First-principles data

Calculations on the hafnium titanium niobium nitride Hf<sub>2</sub>TiNbN<sub>4</sub> (space group #160) (+2% biaxial strain in the (0001) plane, other dimensions held) with PBEsol yield a mean NN distance of 2.212 Å, a distance from niobium to the closest atom in its first coordination shell of 2.226 Å and a maximum distance from Nb to its first-shell neighbors of 2.249 Å.